Task: estimate the GGA-PBE result for SnO₂ (100) in #137 (10.8-Å-thick slab).
Answer: surface energy per unit area 0.83 J/m^2

Task: estimate the r2SCAN meta-GGA result for the (0001) surface of CrSi2 in P6422 (8.4 Å film).
Answer: surface energy per unit area 2.01 J/m^2

Task: estimate the GGA-PBEsol result for TiSi2-type TiGe₂ (100) (6.2-Å-thick slab).
Answer: surface energy per unit area 1.83 J/m^2

Task: estimate the AM05 result for HfO₂ (100) in #29 (10.4-Å-thick slab) (remark: doubtful: it includes the strain energy of another functional's geometry).
Answer: surface energy per unit area 1.50 J/m^2